DFT results

Crystal & Space group & Case & Theory & Result \\
\hline
NaYZnN2 & I4mm & Au substituting for Zn, 1 in 5 & DFT-LDA & total spin magnetic moment of the cell 1 μ_B; maximum local spin moment 0.259 μ_B \\
silver subfluoride (Ag$_{2}$F) & P-3m1, No. 164 & (11-20) face, thickness t = 4.4 Å & DFT-LDA & electron work function 4.81 eV \\
InAl$_{3}$As$_{4}$ & I4/mmm, No. 139 & Cd substitutional on Al (site 2 of 2), 1 out of 12 & DFT (PBEsol) & cell length a 5.395 Å; c lattice constant 10.75 Å; avg. dopant–NN distance (6 neighbors) 2.759 Å; ΔV$_{atom}$/V$_{atom}$ 0.924 % \\
MgAg & R-3m, No. 166 & Zn substitutional on Mg, with 6.25% zinc & DFT (PBEsol) & cell length a 3.008 Å; c lattice constant 13.69 Å; avg. dopant–NN distance (12 neighbors) 2.893 Å; ΔV$_{atom}$/V$_{atom}$ -1.169 % \\
Sb$_{2}$Te$_{3}$ & Pnma, No. 62 & 2D sheet, 2-layer stack & HSE06@PBE & EA 3.89 eV \\
willemite-II Si3N4 & I-43d & neutral N vacancy, 28-atom cell, Si-rich & DFT (PBEsol) & formation enthalpy 3.37 eV \\
Hf$_{2}$CN & R-3m, No. 166 & (11-20) face, thickness t = 9.7 Å & PET-OMat-S (machine-learned potential) & E$_{surf}$ 2.94 J/m² \\
InScO$_{3}$ & P6$_{3}$/mmc, No. 194 & neutral Sc interstitial, supercell size: 30 atoms, reference: pure elements & MACE-MPA-0 (machine-learned potential) & formation enthalpy 0.33 eV \\